Simulation summary

PET-OMat-S (machine-learned potential) gives SrPt2Zn3 (space group #191) a shear modulus (Hill average) of 36.40 GPa, a Young's modulus (Hill average) of 95.59 GPa, an elastic constant C11 of 114.5 GPa, an elastic constant C12 of 44.59 GPa, an elastic constant C13 of 79.91 GPa and an elastic constant C33 of 179.5 GPa.

MACE-MPA-0 (machine-learned potential) gives RbK4LiAs2 (space group #166) a shear modulus (Hill average) of 7.25 GPa, a Young's modulus (Hill average) of 18.70 GPa, an elastic constant C11 of 31.97 GPa, an elastic constant C12 of 12.05 GPa, an elastic constant C13 of 4.36 GPa and an elastic constant C33 of 28.99 GPa.

PBEsol gives calcium orthostannate (space group #139) (at 16 GPa) a shear modulus (Hill average) of 84.27 GPa, a Young's modulus (Hill average) of 221.4 GPa, an elastic constant C12 of 83.23 GPa, an elastic constant C13 of 127.6 GPa and an elastic constant C33 of 365.0 GPa.

PET-OMat-S (machine-learned potential) predicts that NiAgAl4 (space group #156) has a shear modulus (Hill average) of 36.41 GPa, a Young's modulus (Hill average) of 97.23 GPa, an elastic constant C11 of 132.0 GPa, an elastic constant C12 of 75.05 GPa, an elastic constant C13 of 74.09 GPa and an elastic constant C33 of 183.1 GPa.

MACE-MPA-0 (machine-learned potential) predicts that BaHfPd2Sb2 (space group #164) has a shear modulus (Hill average) of 27.43 GPa, a Young's modulus (Hill average) of 71.55 GPa, an elastic constant C11 of 126.3 GPa, an elastic constant C12 of 48.62 GPa, an elastic constant C13 of 35.60 GPa and an elastic constant C33 of 76.96 GPa.

SevenNet-l3i5 (machine-learned potential) predicts that Ta8Re (space group #139) has a shear modulus (Hill average) of 27.01 GPa, a Young's modulus (Hill average) of 77.78 GPa, an elastic constant C11 of 258.0 GPa, an elastic constant C12 of 192.8 GPa, an elastic constant C13 of 196.3 GPa and an elastic constant C33 of 258.8 GPa.

PBEsol predicts that SrPtTeO6 (space group #149) has a shear modulus (Hill average) of 45.91 GPa, a Young's modulus (Hill average) of 120.2 GPa, an elastic constant C11 of 218.4 GPa, an elastic constant C12 of 115.2 GPa and an elastic constant C13 of 63.08 GPa.

PBEsol gives rock salt indium nitride (space group #225) (at 1 GPa) a shear modulus (Hill average) of 106.2 GPa, a Young's modulus (Hill average) of 267.1 GPa, an elastic constant C11 of 295.7 GPa, an elastic constant C12 of 127.3 GPa, an elastic constant C44 of 124.1 GPa and a Poisson's ratio (Hill average) of 0.257.

MACE-MPA-0 (machine-learned potential) predicts that CrMnAl (space group I4mm) has a shear modulus (Hill average) of 98.91 GPa, a Young's modulus (Hill average) of 243.4 GPa, an elastic constant C11 of 267.8 GPa, an elastic constant C12 of 91.48 GPa, an elastic constant C13 of 95.91 GPa and an elastic constant C33 of 251.4 GPa.

PET-OMat-S (machine-learned potential) gives Hg3ZnSe2Te2 (space group #160) a shear modulus (Hill average) of 14.67 GPa, a Young's modulus (Hill average) of 39.08 GPa, an elastic constant C11 of 62.37 GPa, an elastic constant C12 of 28.15 GPa, an elastic constant C13 of 24.66 GPa and an elastic constant C33 of 69.02 GPa.

PET-OMat-S (machine-learned potential) predicts that In5Al2Sb7 (space group #119) has a shear modulus (Hill average) of 19.62 GPa, a Young's modulus (Hill average) of 50.69 GPa, an elastic constant C11 of 69.67 GPa, an elastic constant C12 of 19.68 GPa, an elastic constant C13 of 31.81 GPa and an elastic constant C33 of 59.76 GPa.

PET-MAD-S 1.6 (machine-learned potential) gives Pb3Sn2HgSe6 (space group #12) a shear modulus (Hill average) of 19.38 GPa, a Young's modulus (Hill average) of 51.51 GPa, a Poisson's ratio (Hill average) of 0.329, a longitudinal speed of sound in a polycrystal of 3.158 km/s, a transverse speed of sound in a polycrystal of 1.596 km/s and an elastic Debye temperature of 175.7 K.

PET-OMat-S (machine-learned potential) gives Mg4Ta4FeRu3Ni4 (space group #215) a shear modulus (Hill average) of 56.48 GPa, a Young's modulus (Hill average) of 152.3 GPa, an elastic constant C11 of 206.0 GPa, an elastic constant C12 of 148.8 GPa, an elastic constant C44 of 88.82 GPa and a Poisson's ratio (Hill average) of 0.349.

PET-MAD-S 1.6 (machine-learned potential) gives Ba2Mg2AsSbF2 (space group #99) a shear modulus (Hill average) of 27.73 GPa, a Young's modulus (Hill average) of 68.92 GPa, an elastic constant C11 of 98.69 GPa, an elastic constant C12 of 13.87 GPa, an elastic constant C13 of 30.11 GPa and an elastic constant C33 of 60.59 GPa.

PBEsol gives CsHgAlCl6 (space group P312) a shear modulus (Hill average) of 5.74 GPa, a Young's modulus (Hill average) of 15.57 GPa, an elastic constant C11 of 32.80 GPa, an elastic constant C12 of 20.44 GPa and an elastic constant C13 of 11.59 GPa.

r²SCAN+D3(BJ) predicts that C22H12Se4 (space group P-1) has a shear modulus (Hill average) of 5.20 GPa, a Young's modulus (Hill average) of 13.80 GPa and a Poisson's ratio (Hill average) of 0.327.